Calculated properties

With SevenNet-0 (machine-learned potential), we obtain for La2Y3LuO9 (lanthanum yttrium lutetium oxide) [Cm] a shear modulus (Hill average) of 46.54 GPa, a Young's modulus (Hill average) of 124.1 GPa, a Poisson's ratio (Hill average) of 0.333, a longitudinal speed of sound in a polycrystal of 5.375 km/s, a transverse speed of sound in a polycrystal of 2.688 km/s and an elastic Debye temperature of 365.3 K.